[r²SCAN ΔSCF] C-type Y₂O₃, hafnium–vacancy complex (Hf_Y–V_O), charge +1, on the Y site with 6 O at 2.25 to 2.33 Å, atom: Y with 5 O at 2.22 to 2.32 Å, 2.3 Å from the defect (remark: such values missed their lab check, which had only other elements): Y 3d core-level shift relative to the same site in the perfect crystal = -0.01 eV, Y 3d core-level shift with respect to the site-averaged pristine bulk value = -0.04 eV, Y 3d initial-state CLS vs. the equivalent site in defect-free bulk = 0.34 eV, final-state term of the Y 3d CLS (referenced to the equivalent site in the defect-free bulk) = -0.35 eV